First-principles data

HISS predicts that KAg3ZrSe4 [P-43m] (-0.8% uniaxial strain along [110]) has a volume of 30.7 Å³ per atom.

SevenNet-l3i5 (machine-learned potential) predicts that Heusler HfPd₂Sn [Fm3̄m] ((001) biaxial strain, ε_∥ = +1.6%, ε_⊥ = 0) has a lowest optical phonon at the zone centre (negative if imaginary) of 43.15 cm⁻¹.

PET-MAD-S 1.6 (machine-learned potential) gives ScMg6Y [P4/mmm] a formation energy of -0.05 eV per atom.

HISS gives intermetallic NbRh₅ [Cmmm] a lowest optical phonon at the zone centre (negative if imaginary) of 150.8 cm⁻¹.